r²SCAN+rVV10 gives bis(ethylcyclopentadienyl)ruthenium adsorbed on a full inhibitor layer of imidazole (bound by imidazole → C3H3N2* + ½ H2; 6.1 per nm²), less one molecule per cell, on Cu(111) (clean surface) (1.48 nm² supercell) (remark: not checked against measurements) a molecular adsorption energy (negative if bound) of -0.79 eV.